First-principles data

BaV2S5(2 1 1) surface in Pmmn by r2SCAN+rVV10 → specific surface energy 0.43 J/m^2
BaCr4O6(2 1 0) surface in P4/mmm by r2SCAN → specific surface energy 1.20 J/m^2
Ca3Fe4Sn13 in Pm-3n, (110) surface by r2SCAN → specific surface energy 0.67 J/m^2
MgInGaSe4(1 0 0) surface in I-4 by r2SCAN+rVV10 → specific surface energy 0.65 J/m^2